Calculated properties

Calculations on γ-MnS (space group P6_3mc, hexagonal) with HSE06, on the structure from r2SCAN+rVV10 yield an electronic permittivity of 5.08. Experimentally, it has an electronic permittivity of 6 (γ).
With strained cells' levels (r2SCAN, without spin-orbit coupling), we obtain for Cd1 Ge6 Te7 (space group R3m, rhombohedral) a holes' deformation potential of 3.3 eV.